{"compound": "CoFeIn2Th4As2O10", "space_group": "P-4m2", "method": "DFT-r2SCAN", "volume per atom [Å^3/atom]": 16.4}